Calculated properties

- Hg2ZnO3 (Pc, #7): r²SCAN+rVV10 net moment 0.0 μB per atom
- ZnGaAsPo (R3m, #160): r²SCAN net moment 0.0 μB per atom
- Sr5Sn2Ge (I4/m, #87): r²SCAN net moment 0.1 μB per atom
- antiperovskite Sr3SnO (Pm-3m, #221): r²SCAN+rVV10 net moment 0.0 μB per atom
- LaMnNiSi2 (P4/nmm, #129): r²SCAN net moment 0.0 μB per atom
- VCu2Bi (P21/c, #14): r²SCAN+rVV10 net moment 0.0 μB per atom
- ZnBeO2 (P42/mmc, #131): r²SCAN+rVV10 net moment 0.0 μB per atom
- Mg3ZrO5 (C2/m, #12): r²SCAN+rVV10 net moment 0.0 μB per atom
- LiLuO2 (R-3m): r²SCAN net moment 0.0 μB per atom
- AlGe3N5 (Cc, #9): r²SCAN net moment 0.0 μB per atom
- YCoSi2 (P21/m, #11): r²SCAN net moment 0.2 μB per atom
- SrGa2GeN4 (P3121, #152): r²SCAN net moment 0.0 μB per atom
- Na6WO6 (R-3, #148): r²SCAN net moment 0.0 μB per atom
- Mn2GaAl(AsO4)4 (C2): HSE (remark: the magnetic order is undecided) net moment 0.3 μB per atom
- KMgIrH6 (P3m1, #156): r²SCAN net moment 0.0 μB per atom
- SrBeSi (P63/mmc, #194): r²SCAN net moment 0.0 μB per atom
- Rh7V3O20 (Cmmm): r²SCAN net moment 0.1 μB per atom
- BiOF (I41md, #109): r²SCAN net moment 0.0 μB per atom
- V4Fe3Si (Fmm2, #42): r²SCAN net moment 0.1 μB per atom
- V2N (P-3m1, #164): r²SCAN net moment 0.0 μB per atom
- LaSmSiO5 (C2/c, #15): r²SCAN (remark: 4f moments left out) net moment 0.0 μB per atom
- CoBr2 (Pna21, #33): r²SCAN+rVV10 net moment 0.0 μB per atom
- CuHgF8 (P-1, #2): r²SCAN (remark: the magnetic order is undecided) net moment 0.1 μB per atom
- ordered Na0.5Li0.5TiHF6 (P1, #1): r²SCAN0 net moment 0.0 μB per atom
- Ge3Se4 (C2/m, #12): r²SCAN+rVV10 net moment 0.0 μB per atom
- Zr2Ta2Mn3 (P6/mmm, #191): r²SCAN net moment 0.3 μB per atom
- Y2NiRh4B4 (Fmmm, #69): r²SCAN net moment 0.0 μB per atom
- Al2ZrO5 (C2/c, #15): r²SCAN net moment 0.0 μB per atom
- Y4Co19Ir (Immm, #71): r²SCAN net moment 1.3 μB per atom
- Al3CrO6 (R-3): r²SCAN+U net moment 0.0 μB per atom
- Ti3MnRu2O (Fd-3m, #227): r²SCAN net moment 0.0 μB per atom
- BiTeS4 (P-1, #2): r²SCAN+rVV10 net moment 0.0 μB per atom